Calculated properties

hydroxylated β-Ga2O3(010), with 5.8 terminal OH and 5.8 bridging OH per nm², reaction OH* + tBuOH → OtBu* + H2O (surface group's replacement), 1.37 nm² cell / HSE06-D3(BJ)//r2SCAN+rVV10 (remark: not checked against measurements; the barrier may be largely the molecule's release from another site) / ΔE‡ (from the adsorbed state) 0.83 eV / apparent barrier referenced to separated reactants -0.12 eV / reverse activation energy from the adsorbed products 0.70 eV / effective energy barrier including the desorption step (largest climb from any state to any later state) 0.86 eV
α-cristobalite SiO₂(101) surface with 4.9 single silanol groups per nm², band of the antisymmetric deformation of CH3 bonded to C (2 modes per cell) at the reacting site after the step O-SiMe3* + ZnEt2 → O-ZnEt* + SiMe3Et (earlier: SiMe3(NMe2) binds at O-H and loses NMe2 as HNMe2), simulation cell of 1.6 nm² / r2SCAN+rVV10 (remark: such values missed their lab check in r2SCAN+rVV10; the product may have lower forms) / min. harmonic freq. in the band 1483 cm^-1 / harmonic vibrational frequency of the band's highest mode 1504 cm^-1
wurtzite GaN (P63mc), Mn on Ga's site next to P on N's site, in its lowest form at each charge / DD-r2SCAN (remark: not checked against measurements) / transition level ε(2+/1+) measured from the VBM 0.62 eV / shift per unit pressure of the (+2/+1) defect level measured from the valence band edge, ET − EV 0 meV/GPa / d[EC − ε(+2/+1)]/dP 37 meV/GPa
gas-phase dissociative electron attachment e⁻ + Zr(NHMe)(NMe2)3 → Zr(NMe2)3⁻ + NHMe / ωB97M-V//ωB97X-D3(BJ) (remark: not checked against measurements) / thermochemical onset at 0 K 3.92 eV
amorphous In-Ga-O with In:Ga = 1:2, O atom (bonded to 1 In and 2 Ga; 3.09 Å from the defect) at an O vacancy with two H 3.5 and 4.1 Å away (charge 0; as two H on metals; the missing O was bonded to 1 In and 2 Ga; the metals nearest to the vacant site are Ga at 2.0 Å, In at 2.0 Å, Ga at 2.3 Å, In at 3.0 Å and In at 3.5 Å) / r2SCAN (remark: such values missed their lab check; a learned potential made the glass) / C_Q (e²qQ/h) of ¹⁷O 5.08 MHz / EFG tensor asymmetry 0.42
Al substituting for Ni at the (111) twin boundary in MnP-type NiSi, substituting for Ni 0.9 Å from the boundary plane, one solute atom per 1.14 nm² / r2SCAN (remark: not checked against measurements) / impurity segregation energy with respect to a substitutional lattice site in bulk NiSi (negative if bound) -1.33 eV
gaseous ZnMe(OEt), name: ethoxo(methyl)zinc / G0W0@ωB97X-D3(BJ)//ωB97X-D3(BJ) (remark: not checked against measurements) / binding energy of occupied level 2 counted down from the HOMO, degenerate levels counted once 9.9 eV / binding energy of occupied level 3 counted down from the HOMO, degenerate levels counted once 11.0 eV / binding energy of occupied level 4 counted down from the HOMO, degenerate levels counted once 13.2 eV / binding energy of occupied level 5 counted down from the HOMO, degenerate levels counted once 13.2 eV / binding energy of occupied level 6 counted down from the HOMO, degenerate levels counted once 13.8 eV / binding energy of occupied level 7 counted down from the HOMO, degenerate levels counted once 13.9 eV
uncovered (0001) face of ruthenium, C atom (bonded to H and 2 C, and to Ru of the surface; one of 4 alike) of intact adsorbed CpH, adsorbed at an areal density of 0.99/nm² / RPBE ΔSCF on r2SCAN+rVV10 geometries (remark: not checked against measurements) / core-level C 1s binding-energy shift (relative to C bonded to H and 2 C in gaseous CpH, a mean over 4 such atoms, after adding the adsorbate-free surface's work function) -1.22 eV
intermetallic Cu₆Sn₅ (C2/c, monoclinic), η′-phase structure, axes b < c < a, β = 98°, in shear on (100) along [010], other stresses relaxed / r2SCAN / relative volume change at 19% shear strain 2.4 % / relative volume change at 21% shear strain 2.9 % / relative volume change at 24.5% shear strain 4.0 %
reaction SiOC(CH3)(CHC(CH3)(O))* → acac* + Si* on Sc/Si-terminated ScSi(010) (axes c < a < b), acac: acetylacetonate / rev-vdW-DF2 / O–Si distance in the transition state, breaking bond 2.32 Å / imaginary frequency of the transition state (magnitude, rigid slab) 179 cm^-1 / transition-state net Bader charge of the adsorbate -1.80 e / E_ZPE(TS) − E_ZPE(IS) -0.02 eV
reaction AlCpCl* → AlCl* + (Cp)* on Al-terminated D023-ZrAl3(110) / harmonic transition-state theory on optB88-vdW//rev-vdW-DF2 (remark: the same calculation in rev-vdW-DF2 missed its lab check on barriers) / log10 kf(200 °C) in s⁻¹ 9.1 / log10 kf(300 °C) in s⁻¹ 9.7 / log10 kf(400 °C) in s⁻¹ 10.1 / log10 of the backward rate constant in site⁻¹ s⁻¹ at 300 °C and unit coverages 11.3
Si dangling bond (backed by three N) after Br addition, near the SiO₂/Si₃N₄ interface, 6.8 angstroms inside the Si₃N₄ (amorphous) from interface 1 / HSE06 (remark: one site in one model) / integrated spin density in charge state 0 0.00 μB / shortest bond length of the Br atom, to Si, charge state 0 2.253 Å / intrinsic atomic orbital (IAO) partial charge of Br in charge state 0 -0.18 e
stibnite Sb₂S₃ (Pnma, orthorhombic), yttrium at the antimony position (Y_Sb), substitutional on Wyckoff letter c (multiplicity 4), sulfur coordination number 5, mean neighbour distance 2.70 Å / DD-RSH-CAM (remark: a lower state may be missing; a further charge may be stable) / maximum stable charge state, q_max 2 e / minimum stable charge state -2 e
amorphous Ga-Zn-O with Ga:Zn = 1:2, O atom (bonded to 4 Zn; 3.65 Å from the defect) at an O vacancy (charge +2; the missing O was bonded to 4 Zn; nearest metals Zn at 1.9 Å, Zn at 2.1 Å, Zn at 2.4 Å, Zn at 3.0 Å and Zn at 3.3 Å) / r2SCAN (remark: not checked against measurements; a learned potential made the glass; without the cell's charged background, about 0.2 eV higher per unit of positive charge; with the core hole its sign may differ) / initial-state O 1s core-level shift (CLS) from the mean O binding energy in the defect-free film 0.47 eV / O 1s binding energy shift in the initial-state approximation, relative to the same atom without the defect -0.04 eV
HF₂⁻(aq) cleavage of the Si-B linkage in SiF₃-BH₃⁻, a cluster representing boron-doped silicon, explicit solvation by 3 further H2O, 1 mol dm⁻³ etchant, by an associative mechanism / ωB97M-V/SMD//B3LYP-D4 (remark: this method missed its lab check; continuum solvation is poor at so high a charge) / electronic energy of the reactant complex relative to the isolated reactants -16.2 kJ mol⁻¹ / ΔEel(separated reactants → TS1, Si–F formation + H transfer) 6.0 kJ mol⁻¹ / electronic energy ΔE of the first intermediate (an adduct) with the separated reactants as zero -1.0 kJ mol⁻¹ / Eel(TS2, H transfer) − Eel(separated reactants) 50.7 kJ mol⁻¹ / ΔEel(separated reactants → adduct IM2) -52.2 kJ mol⁻¹ / third-step (Si–B bond scission) transition-state electronic energy relative to the reactants at infinite separation -24.0 kJ mol⁻¹
amorphous Ga-Zn-O with Ga:Zn = 2:1, Ga atom (bonded to 4 O and 1 H; to 4 O without the defect; 1.94 Å from the defect) at an O vacancy with two H 3.4 and 5.8 Å away (charge +2; as one H on metal and a hydroxyl; the missing O was bonded to 2 Ga and 1 Zn; the metals nearest to the vacant site are Ga at 1.7 Å, Ga at 2.0 Å, Zn at 2.2 Å, Ga at 3.3 Å and Zn at 3.4 Å) / HSE06 on r2SCAN geometries (remark: such values missed their lab check; a learned potential made the glass; includes a lasting rearrangement of the glass; the sign means little, as η is near 1) / ⁷¹Ga C_Q 14.7 MHz